{"compound": "Rh2 Zn1(001) slab", "space_group": "I4/mmm", "system": "film 10.9 angstroms in thickness", "method": "PBEsol", "work function Φ [eV]": 5.2}
{"compound": "As3 La8 P1 Se4", "space_group": "R-3m", "method": "HSE06", "N(E) within ~0.4 eV of EF [states/eV per atom]": 0.343}
{"compound": "As1 Ni2 Y5", "space_group": "Fmmm", "system": "neutral yttrium-site vacancy (VY) (3-fold site), 32-atom supercell", "method": "r²SCAN", "mean radial shift ⟨Δr⟩ of the defect's first neighbours (negative if inward) [angstrom]": 0.118, "max. displacement of host atoms [angstrom]": 1.084}
{"compound": "BaPt", "space_group": "P63/mmc", "system": "(11-20) surface, 10.0 Å film", "method": "PBEsol", "work function Φ [eV]": 2.4}
{"compound": "As5 Ga6 P1", "space_group": "Pmm2", "method": "evGW@r²SCAN", "computed largest eigenvalue gap in the neighborhood of the Fermi level [eV]": 1.843, "computed highest occupied to lowest unoccupied eigenvalue gap [eV]": 1.843}
{"compound": "Ag3 As2 Cs3", "space_group": "R-3m", "method": "OFR2", "V/N [A^3/atom]": 32}
{"compound": "Bi1 Sb1 Sc2(010) slab", "space_group": "Pbcm", "system": "film 7.2 angstroms in thickness", "method": "r²SCAN", "surface energy per unit area [J/m2]": 0.9}
{"compound": "F3 In1 Tl1(100) slab", "space_group": "I4/mmm", "system": "film 8.6 angstroms in thickness", "method": "HSE06", "computed band-gap energy [eV]": 3.5}
{"compound": "Al5 Mn1 Pd4(110) slab", "space_group": "P4/mmm", "system": "film 8.5 angstroms in thickness", "method": "r²SCAN", "work function Φ [eV]": 4.8}
{"compound": "MnSbTe", "space_group": "P21/c", "system": "(001) surface, 5.9 Å film", "method": "BEEF-vdW", "remark": "doubtful: it includes the strain energy of another functional's geometry", "surface energy per unit area [J/m2]": 0.3}
{"compound": "L21 ZrCo2Al(110) slab", "system": "film 6.4 angstroms in thickness", "method": "HSE12s", "remark": "doubtful", "work function Φ [eV]": 3.9}
{"compound": "Mg2 Sc1 Sn1", "space_group": "P4/mmm", "system": "antimony substituting for tin (SbSn), on 1 of 8 sublattice sites", "method": "r²SCAN", "substitution energy [eV]": -0.1}
{"compound": "Hf2TiTe6", "space_group": "C2/m", "method": "rVV10", "lowest optical phonon frequency at Γ (imaginary shown as negative) [1/cm]": 41.68}
{"compound": "BaPd2S4", "space_group": "P21/m", "system": "Sb substituting for S (next to 1 S), 1 in 16", "method": "DD-RSH-CAM", "remark": "doubtful: the run may have ended in a false, metastable or unconverged electronic or spin state", "computed largest eigenvalue gap in the neighborhood of the Fermi level [eV]": 0.516, "computed highest occupied to lowest unoccupied eigenvalue gap [eV]": 0.000, "maximum local spin moment [μB]": 0.290}
{"compound": "O6 S1 Se2 Yb6", "space_group": "P-31m", "method": "EV93", "mean electronic dielectric constant ε∞": 5.097, "strong optical absorption onset E_onset at 10 μm⁻¹ [eV]": 4.629, "reflectance at 589 nm [%]": 16.46, "589 nm refractive index": 2.366, "imaginary part of the refractive index at 589 nm": 0.000, "193 nm refractive index": 3.112}
{"compound": "Cu3 Ni1(11-20) slab", "space_group": "R-3m", "system": "film 3.7 angstroms in thickness", "method": "r²SCAN", "remark": "doubtful", "N(E) within ~0.2 eV of EF [states/eV per atom]": 0.452, "spin polarisation near the Fermi level [%]": -47.34}